Calculated properties

formula; symmetry; functional; shear modulus [GPa]; Young's modulus [GPa]; experiment
Y2SbSe; Pmmn; r2SCAN meta-GGA; 43; 108; -
SnCuCa; P63/mmc; r2SCAN meta-GGA; 28; 71; -
OsTc3Y2; P63/mmc; r2SCAN meta-GGA; 31; 89; -
HgAg4Ge2S7; Cc; r2SCAN meta-GGA; 14; 39; -
In2CuSc; I4/mmm; r2SCAN meta-GGA; 44; 111; -
GeSe2; P42/nmc; r²SCAN+rVV10; 16; 40; GeSe2 (amorphous): shear modulus 10 GPa, Young's modulus 27.5 GPa
Ba2S3; P21/c; r2SCAN meta-GGA; 14; 36; -
Pt6NiMg5; Immm; r2SCAN meta-GGA; 66; 172; -
Al5O6(BO3); Cmc21; r2SCAN meta-GGA; 84; 218; shear modulus 85 GPa (ceramic, 99% dense), Young's modulus 214 GPa (ceramic, 99% dense)
BaIn2Te4; Cccm; r2SCAN meta-GGA; 13; 32; -
BiCeSrBaO6; P-1; r²SCAN+rVV10; 52; 135; -
NbRuO4; Cmmm; r2SCAN meta-GGA; 85; 229; -
MgY3O; Pm-3m; r2SCAN meta-GGA; 53; 127; -
DyNi4Si; Cmmm; r2SCAN meta-GGA; 79; 206; -
PbNa2O2; Pbcn; r²SCAN+rVV10; 16; 42; -
Fe13Si2; P-1; r2SCAN meta-GGA; 75; 195; -
Nb2TiZnO8; C2/c; r2SCAN meta-GGA; 71; 188; -
AsSe2; C2; r2SCAN meta-GGA; 6; 16; -
SrB6; Pm-3m; r2SCAN meta-GGA; 120; 285; -
NbMn2B4; Immm; r2SCAN meta-GGA; 212; 497; -
In2Y6N; Fm-3m; r2SCAN meta-GGA; 42; 104; -
Nb2CaN3; P63/mcm; r2SCAN meta-GGA; 171; 418; -
pyrite-type PbO2; -; r2SCAN meta-GGA; 65; 171; -
CaNiSn; P21/c; r2SCAN meta-GGA; 24; 64; -